PbSn4HgSe6 in P2/m, +2% biaxial strain in the (010) plane
functional: DFT (PBEsol)
volume: 26.6 Å³ per atom